compound & symmetry & method & DOS near E$_{F}$ (about ±0.4 eV) [states/eV per atom] \\
\hline
TiNb3Co7Cu & R3m & optPBE-vdW & 1.404 \\